Computed values

Y5Si3 (space group P63/mcm), -1% uniaxial strain along [0001]
functional: PET-OMAD-S (machine-learned potential)
energy relative to the unstrained structure: 0.708 meV atom⁻¹
tension-positive uniaxial stress: -0.944 GPa

Ca2NH (space group P-3m1), strained +4.5% in shear between [11-20] and [1-100]
functional: PBE
energy relative to the unstrained structure: 4.555 meV atom⁻¹
shearing stress (τ): 1.957 GPa